| compound | theory | remark | result |
|---|---|---|---|
| reaction cyclo[C(C(C)2)CCC(CH3)(O)CHCH]* → cyclo[C(CC)CCC(CH3)(O)CHCH]* + C* on Ru(10-11) | r2SCAN+rVV10//rev-vdW-DF2 | the same calculation in rev-vdW-DF2 missed its lab check | E_a from the adsorbed reactant 0.71 eV |
| the reaction C2H2* → CHC* + H* on Al/Sc-terminated Al3Sc(111) | rev-vdW-DF2 | this method missed its lab check | E_a from the adsorbed reactant 1.45 eV; energy of the activated complex relative to the reactant in the gas phase -0.90 eV |
| CHOH* → HCO* + H* on the Al-terminated RuAl(100) surface | RPBE//rev-vdW-DF2 | - | E_a from the adsorbed reactant 0.65 eV |
| the reaction Mo(HCl)(NH)Cl3* → Mo(NH)Cl3* + HCl* on Mo/N-terminated β-Mo2N(001) | RPBE//rev-vdW-DF2 | only an estimate, as no saddle converged | E_a from the adsorbed reactant 0.17 eV |